[DFT-PBEsol] Sb3GaAs4 (P3m1), at 2 GPa: change in volume = -5.508 %
[DFT-PBE] SnOS (P213): lattice constant a = 5.807 Å, density = 5.657 g/cm³, mean distance to the nearest neighbour = 2.313 Å, shortest distance from S to its first shell of neighbours = 2.658 Å, longest distance from S to its first shell of neighbours = 3.290 Å [measured: SnOS (phase not stated): density 5.31 g/cm³ (experimental, not X-ray)]